Simulation summary

We ran HSE06 on La2Fe2CoPtB4 (space group C222, No. 21) and found that its calculated band gap is 0.0 eV.
When Cs2RhF6 (space group P-3m1) is calculated with HSE06, the calculated band gap is 2.3 eV.
We ran HSE06 on the (10-10) surface of V2W (space group P-3m1) (3.7 Å film) and found that its calculated band gap is 0.0 eV.
We ran MS-PBEl on Zr3O2 (space group R-3c, No. 167) and found that its calculated band gap is 0.0 eV.
When a sheet of HfSn2S3Se3 (space group R3) (2 layers) is calculated with HSEsol, the calculated band gap is 1.0 eV.
When NbNi2Al5 (space group I4/mmm, No. 139) is calculated with HISS, the calculated band gap is 0.0 eV.
We ran HISS on Mg4Au3In (space group R-3m, No. 166) and found that its calculated band gap is 0.0 eV.
When Ba5SrS3I6 (space group Cm, No. 8) is calculated with HSE06+D3, the calculated band gap is 3.8 eV.